Simulation summary

We ran r2SCAN+rVV10 on a surface Al atom (bonded to 5 O, and to O of the adsorbate; 1.9 Å below the adsorbate-free surface's top heavy atom) beside intact adsorbed HCOOH on amorphous Al2O3 with 7.2 OH per nm² (coverage 0.90 per nm²) (remark: one small patch, and a learned potential made the glass; the surface is metastable, as it has a lower form; at best metastable, as a reacted form is lower) and found that its minimum Al–O bond length is 1.82 angstrom, its longest Al–O bond length is 2.10 angstrom and its Al–O bond length to the adsorbate is 1.97 angstrom.